| compound | space group | system | theory | remark | result |
|---|---|---|---|---|---|
| Ag<sub>2</sub>In<sub>2</sub>GeO<sub>6</sub> | No. 12 | (110)-oriented surface, t<sub>film</sub> = 9.4 Å | SevenNet-0 (machine-learned potential) | - | E<sub>surf</sub> 0.82 J m⁻² |
| CsPdO<sub>6</sub>I | No. 149 | - | r2SCAN | - | unit cell dimension a 5.159 Å; c-axis lattice parameter 6.863 Å |
| TiIrRh2 | P4/mmm | - | RPA@r²SCAN | - | ΔH<sub>mix</sub> relative to TiIr<sub>3</sub> (Pm-3m) and TiRh<sub>3</sub> (Pm-3m) 1.365 meV per atom |
| HfPt<sub>4</sub>Se<sub>9</sub>Te | No. 156 | neutral Pt monovacancy (site 4 of 4), 45-atom host supercell, chemical potentials taken from the elemental phases | PET-MAD-S 1.6 (machine-learned potential) | doubtful: it includes the strain energy of another functional's geometry | E<sub>form</sub> 3.95 eV |